First-principles data

crystal, symmetry, method, result
Ag(O2)F, C2221, DFT-r2SCAN, phonon cutoff frequency 1414 cm^-1; mean vibrational frequency 264 cm^-1; Θ_D from the first moment of the phonon DOS 506 K; largest phonon band gap 979 cm^-1; zero-point vibrational energy 49.0 meV/atom; c_v at 298 K 0.542 kJ/(kg K)
K2Zn(SeO3)2, R-3m, DFT-r2SCAN, phonon cutoff frequency 826 cm^-1; highest zone-centre LO frequency 826 cm^-1; mean vibrational frequency 305 cm^-1; Θ_D from the first moment of the phonon DOS 585 K; largest phonon band gap 199 cm^-1; zero-point vibrational energy 56.7 meV/atom
aluminum chromium molybdenum oxide AlCrMoO6, P4_2nm, r2SCAN+U, phonon cutoff frequency 843 cm^-1; mean vibrational frequency 430 cm^-1; Θ_D from the first moment of the phonon DOS 825 K; largest phonon band gap 17 cm^-1; zero-point vibrational energy 80.0 meV/atom; c_v at 298 K 0.579 kJ/(kg K)
silver copper manganese sulfide AgCu2MnS4, I-42m, DFT-r2SCAN, phonon cutoff frequency 373 cm^-1; mean vibrational frequency 187 cm^-1; Θ_D from the first moment of the phonon DOS 359 K; largest phonon band gap 58 cm^-1; zero-point vibrational energy 34.8 meV/atom; c_v at 298 K 0.438 kJ/(kg K)